Formula & Symmetry & Method & Result \\
\hline
orthorhombic La$_{2}$NiRu$_{2}$ & Immm & DFT (r2SCAN) & average volume of lanthanum atoms by Bader partitioning 22.2 Å³; average volume of nickel atoms by Bader partitioning 17.7 Å³; average volume of ruthenium atoms by Bader partitioning 21.6 Å³ \\
CsHg5Cl11 & C2/m & r2SCAN+rVV10 & calculated E$_{g}$ 3.05 eV \\
Os4Al13 & C2/m & DFT (r2SCAN) & electronic density of states N(E$_{F}$) with SO coupling 0.26 per eV per atom; E$_{coh}$ (SOC) 5.07 eV/atom \\
monoclinic Y$_{6}$AsP$_{2}$Se$_{3}$ & C2/m & DFT (r2SCAN) & Y 4d projected DOS at the Fermi level (states/eV per Y atom) 0.55; As 4s projected DOS at the Fermi level (states/eV per As atom) 0.004; As 4p projected DOS at the Fermi level (states/eV per As atom) 0.080; P 3p projected DOS at the Fermi level (states/eV per P atom) 0.059; Se 4p projected DOS at the Fermi level (states/eV per Se atom) 0.074 \\
rhombohedral Y$_{8}$Si$_{3}$AsTe$_{3}$ & R-3m & r2SCAN+rVV10 & volume-normalised absorption cross-section of a small spherical particle in water over 400–700 nm 16 μm²/μm³; volume-normalised absorption cross-section of a small spherical particle in water over 700–1350 nm 6.1 μm²/μm³ \\
CsRb2UF6 & R3 & r2SCAN+U & on-site magnetic moment m_U 2.46 μ_B \\
tetragonal CuBe$_{2}$GaTe$_{4}$ & I-42m & r2SCAN+rVV10 & cell volume per atom 24.6 Å³ per atom \\
orthorhombic UScPo$_{3}$ & Cmcm & r2SCAN+rVV10 & electronic density of states N(E$_{F}$) with SO coupling 0.16 per eV per atom \\